Calculated properties

| crystal | symmetry | case | functional | remark | result |
|---|---|---|---|---|---|
| LiTa4ON2 | R-3m | spin-restricted | DFT (r2SCAN) | - | mass density 12.72 g/cm3; E_coh per atom 6.76 eV/atom; DOS at EF 0.532 per eV per atom |
| cubic LaPd3 (100)/B1 MgO (100) stack | - | - | r2SCAN+rVV10 | this method failed a lab check: work of separation | W_sep 1.31 J/m² |
| P63/mcm Y5Si3(10-10) on P63/mmc Ti2AlN(0001) | - | - | r2SCAN+rVV10 | - | W_sep 3.61 J/m²; shortest interatomic distance across the interface 2.53 Å; contact potential difference (CPD) -0.534 eV |
| Bi2Se3/Sb2Te3 bilayer | - | - | r2SCAN+rVV10 with HSE06 band edges | unreliable, as it has next to no gap; this method failed a lab check: barrier for holes | hole barrier from Sb2Te3 into Bi2Se3 0.811 eV |
| cubic Rb2S (110)/tetragonal Na2HgO2 (110) junction | - | - | r2SCAN+rVV10 with HSE06 band edges | - | hole barrier from Rb2S into Na2HgO2 0.973 eV; electron barrier from Na2HgO2 into Rb2S 1.14 eV |
| tetragonal SnO2 (100)/t-ZrO2 (001) junction | - | - | r2SCAN+rVV10 with HSE06 band edges | - | hole barrier from SnO2 into ZrO2 0.254 eV; electron barrier from ZrO2 into SnO2 -2.59 eV |
| cubic KBr (110)/orthorhombic CsS (011) stack | - | - | r2SCAN+rVV10 | - | W_sep 0.277 J/m²; shortest interatomic distance across the interface 3.13 Å; interface dipole 0.541 eV |
| Fm-3m Ir(110) on I-43m Pd16S7(110) | - | - | r2SCAN+rVV10 | - | shortest interatomic distance across the interface 2.32 Å |
| tetragonal BiOBr (001)/orthorhombic Sb2Se3 (100) stack | - | - | r2SCAN+rVV10 | - | W_sep 0.220 J/m²; shortest interatomic distance across the interface 3.54 Å; interface dipole -0.00232 eV |
| Hf3Sr on top of a-HfO2 | - | - | DFT (r2SCAN) | a learned potential made the glass | vacuum WF of the gate electrode with the dielectric removed 2.75 eV; unrelaxed work of separation 2.94 J/m² |
| Pm-3m BaZrO3(110) on F-43m InP(110) | - | - | r2SCAN+rVV10 with HSE06 band edges | - | hole barrier from BaZrO3 into InP -2.57 eV; electron barrier from InP into BaZrO3 0.730 eV |
| two-layer AcAgP2Se6 | - | - | r2SCAN+rVV10 | - | normal stiffness 45.4 GPa/nm; interlayer shear stiffness 18.7 GPa/nm; interlayer distance between facing atomic planes 3.10 Å |